Crystal & Symmetry & System & Theory & Result \\
\hline
triclinic WTi2 & P-1, triclinic & - & DFT (LDA) & electronic density of states near the Fermi level (within about 0.2 eV) 1.327 states/eV per atom \\
tetragonal Ba2Cu4Sn3Bi & P-4m2, tetragonal & (100) biaxial strain, ε = -2% & DFT (r2SCAN) & strain energy per atom 6.282 meV/atom; mean in-plane normal stress in the tension-positive convention -2.145 GPa \\